Calculated properties

1. O-vacancy defect in a-In-Sn-Zn-O of metal composition In:Sn:Zn = 4:1:1 (atomic), site-averaged value: HSE06 (remark: a learned potential made the glass; not checked against measurements) lowest single-hop barrier (charge +2, the vacancy moves) 0.64 eV
2. interstitial N₂ molecule in amorphous In-Ga-Zn oxide (In:Ga:Zn = 3:1:1), void-adjacent site average: HSE06 (relaxed in HSE06) (remark: a learned potential made the glass; not checked against measurements; a lower hop is often missed; one hop doesn't show how mobile it is) lowest single-hop barrier (charge 0, N2 moves to another place) 2.26 eV
3. interstitial N₂ in a-In₂O₃, void-adjacent site average: r2SCAN (remark: a learned potential made the glass; not checked against measurements; a lower hop is often missed; one hop doesn't show how mobile it is; the sites that gave a value needn't be typical) lowest single-hop barrier (charge 0, N2 moves to another place) 1.48 eV
4. O-vacancy defect in a-In-Sn-Zn-O of metal composition In:Sn:Zn = 1:1:1 (atomic), site-averaged value: HISS (remark: a learned potential made the glass; not checked against measurements) lowest single-hop barrier (charge +2, the vacancy moves) 0.67 eV
5. F_O defect in a-In-Ga-Zn-O with a cation ratio of In:Ga:Zn = 1:1:4, site-averaged value: HISS (remark: a learned potential made the glass; not checked against measurements; a lower hop is often missed; one hop doesn't show how mobile it is) lowest single-hop barrier (charge +1, F moves to another place) 1.62 eV
6. O interstitial defect in amorphous InGaZnO₄, site-averaged value: HSE06 (relaxed in HSE06) (remark: a learned potential made the glass; not checked against measurements; it may sooner change its charge at some sites; a lower hop is often missed) lowest single-hop barrier (charge -2, the spare oxide ion moves on) 0.94 eV
7. interstitial molecular N₂ in amorphous gallium zinc oxide (Ga:Zn = 1:2), void-adjacent site average: DD-PBE0 (remark: a learned potential made the glass; not checked against measurements; a lower hop is often missed; one hop doesn't show how mobile it is) lowest single-hop barrier (charge 0, N2 moves to another place) 1.63 eV
8. Cl on O's site in amorphous In-Ga oxide (In:Ga = 1:5), mean over sites: HISS (remark: a learned potential made the glass; not checked against measurements; a lower hop is often missed; one hop doesn't show how mobile it is; the sites that gave a value needn't be typical) lowest single-hop barrier (charge +1, Cl moves to another place) 2.27 eV
9. amorphous indium silicon oxide (In:Si = 5:1 in atomic ratio) with interstitial hydrogen, site-averaged value: HISS (remark: a learned potential made the glass; not checked against measurements; only 6 of 18 sites gave a value; in r2SCAN it would probably ionise first at some sites; a larger cell would probably lower r2SCAN's barrier at some sites) lowest single-hop barrier (charge -1, from H on metal to a hydroxyl) 1.12 eV
10. interstitial H in amorphous In-Y oxide (In:Y = 5:1), mean over sites: DD-PBE0 (remark: a learned potential made the glass; not checked against measurements; in r2SCAN it would probably ionise first at some sites) lowest single-hop barrier (charge -1, H moves among the metals) 0.81 eV
11. amorphous indium gallium oxide (In:Ga = 2:1 in atomic ratio) with interstitial chlorine, site-averaged value: DD-PBE0 (remark: a learned potential made the glass; not checked against measurements; a lower hop is often missed; one hop doesn't show how mobile it is; the sites that gave a value needn't be typical) lowest single-hop barrier (charge -1, Cl moves to another place) 1.28 eV
12. amorphous indium germanium oxide (In:Ge = 5:1 in atomic ratio) with interstitial hydrogen, mean over 13 sites with 3 In around the hydroxyl's O: HSE06 (remark: a learned potential made the glass; not checked against measurements) lowest single-hop barrier (charge +1, the proton moves to another O) 0.75 eV
13. amorphous indium niobium oxide (In:Nb = 5:1 in atomic ratio) with interstitial hydrogen, site-averaged value: HSE06 (remark: a learned potential made the glass; not checked against measurements; only 4 of 12 sites gave a value; in r2SCAN it would probably ionise first at some sites) lowest single-hop barrier (charge -1, from H on metal to a hydroxyl) 0.95 eV
14. hydrogen interstitial defect in amorphous In-Al-Zn oxide of metal composition In:Al:Zn = 3:1:2, site-averaged value: HSE06 (relaxed in HSE06) (remark: a learned potential made the glass; not checked against measurements; in r2SCAN it would probably ionise first at some sites; a larger cell would probably lower r2SCAN's barrier at most sites) lowest single-hop barrier (charge -1, from H on metal to a hydroxyl) 1.15 eV
15. amorphous tin zinc oxide (Sn:Zn = 1:2 in atomic ratio) with interstitial hydrogen, site-averaged value: HISS (remark: a learned potential made the glass; not checked against measurements) lowest single-hop barrier (charge +1, the proton moves to another O) 0.72 eV
16. O-vacancy defect in a-In-W-Zn-O of metal composition In:W:Zn = 3:1:2 (atomic), site-averaged value: HSE06 (remark: a learned potential made the glass; not checked against measurements) lowest single-hop barrier (charge +2, the vacancy moves) 0.66 eV
17. F on O's site in amorphous In-Ga-Zn oxide (In:Ga:Zn = 1:2:1), mean over sites: HISS (remark: a learned potential made the glass; not checked against measurements; a lower hop is often missed; one hop doesn't show how mobile it is) lowest single-hop barrier (charge +1, F moves to another place) 1.94 eV